## fluorine-terminated rutile SnO2(110) slab (4.7 on-top and 4.7 bridge-site F per nm²) that has adsorbed 4.7 HF per nm², removal of one surface atom as H2O(g), 1.29 nm² cell
HSE06//r²SCAN+rVV10 results
remark: not checked against measurements; a rebuilt layer, which a real surface needn't reach; an upper bound; sensitive to the slab's thickness
removal energy at the easiest site found, with any ligands taken from the surface: 0.91 eV

## originally adsorbate-free amorphous HfO2 following an uptake of 10.0 HF per nm², removal of one surface atom as H2O(g), 1.20 nm² cell
r²SCAN+rVV10 results
remark: not checked against measurements; a rebuilt layer, which a real surface needn't reach; an upper bound; one patch of a glass that a learned potential made
removal energy at the easiest site found, with any ligands taken from the surface: 1.32 eV

## initially bare Si0.5Ge0.5(100), with buckled dimers (p(2×2)), after adsorbing 6.5 HCl per nm², removal of one surface atom as GeCl4(g), 1.23 nm² cell
HSE06//r²SCAN+rVV10 results
remark: not checked against measurements; a rebuilt layer, which a real surface needn't reach; an upper bound; one random arrangement of the alloy
removal energy at the easiest site found, with any ligands taken from the surface: 3.92 eV

## initially bare Ir(111), after adsorbing 5.2 Br per nm², removal of one surface atom as IrBr3(g), 0.76 nm² cell
rev-vdW-DF2//r²SCAN+rVV10 results
remark: not checked against measurements; an upper bound
removal energy at the easiest site found, with any ligands taken from the surface: 7.94 eV